Simulation summary

Compound, Case, Theory, Length of the newly formed Zn-O bond in the product [Å], Length of the newly formed C-O bond in the product [Å]
"alpha-cristobalite SiO2 (101) surface, single silanol coverage 4.9 /nm²", "reaction O-ZnMe* + O3 → O-Zn(OOOMe)* (oxidant's insertion; following O-H* + ZnMe2 → O-ZnMe* + CH4; the grafted Zn is bonded to one O of the surface), 1.63 nm² cell", r²SCAN+rVV10, 1.90, 1.43